Computed values

We ran vdW-DF3-opt2 on the (100) surface of CaRu2GeAs in I4mm (8.4 Å film) and found that its electronic density of states near the Fermi level (within about 0.2 eV) is 0.814 states/eV per atom.